crystal	space group	case	method	ΔE_sub [eV]
Sr4Zr4O11	No. 1	Ta on the Zr site (TaZr) (site 4 of 4), 1/8 substitution	DFT-r2SCAN	2.6